La4NiTe3 in Cmmm was studied in r²SCAN+rVV10, where its maximum ρλ over the transport axes equals 66.8 ×10⁻¹⁶ Ω m².
Ta₃Rh₇ in C2/m was studied in DFT (r2SCAN), where its maximum ρλ over the transport axes equals 24.0 ×10⁻¹⁶ Ω m².
YAu2Al in P63/mmc was studied in DFT (r2SCAN), where its maximum ρλ over the transport axes equals 20.4 ×10⁻¹⁶ Ω m².
Within DFT (r2SCAN), LaMn₄Si₂ in Cmmm is found to have a maximum ρλ over the transport axes of 23.0 ×10⁻¹⁶ Ω m².
NbFeAs in Pnma was studied in DFT (r2SCAN), where its maximum ρλ over the transport axes equals 41.3 ×10⁻¹⁶ Ω m².
Sr₄YTi₅O₁₅ in C2/m was studied in r²SCAN+U, where its maximum ρλ over the transport axes equals 48.6 ×10⁻¹⁶ Ω m² and its spin polarization of the current equals 86 %.
Nb₂GaN in P6₃/mmc was studied in DFT (r2SCAN), where its maximum ρλ over the transport axes equals 29.7 ×10⁻¹⁶ Ω m².
Ca₃Mg₂Ag in Cmmm was studied in DFT (r2SCAN), where its maximum ρλ over the transport axes equals 15.1 ×10⁻¹⁶ Ω m².
Zr2O in P42/mnm was studied in DFT (r2SCAN), where its maximum ρλ over the transport axes equals 15.1 ×10⁻¹⁶ Ω m².
Within DFT (r2SCAN), Sc6Ag5Zn in Immm is found to have a maximum ρλ over the transport axes of 12.4 ×10⁻¹⁶ Ω m².
Within DFT (r2SCAN), MgPtSn₂ in P2₁/m is found to have a maximum ρλ over the transport axes of 28.2 ×10⁻¹⁶ Ω m².
Sc₂IrPt₃Si₄ in P-4m2 was studied in DFT (r2SCAN), where its maximum ρλ over the transport axes equals 15.3 ×10⁻¹⁶ Ω m².
Within DFT (r2SCAN), La₂Pd₄GaSn in P-3m1 is found to have a maximum ρλ over the transport axes of 31.3 ×10⁻¹⁶ Ω m².
Within DFT (r2SCAN), CaMg₁₅In₄ in P4/mmm is found to have a maximum ρλ over the transport axes of 17.6 ×10⁻¹⁶ Ω m².
Within DFT (r2SCAN), YRh5Si2 in Immm is found to have a maximum ρλ over the transport axes of 15.8 ×10⁻¹⁶ Ω m².
Within DFT (r2SCAN), CeSi₂ in I4₁/amd is found to have a maximum ρλ over the transport axes of 13.7 ×10⁻¹⁶ Ω m² and a spin polarization of the current of -35 %.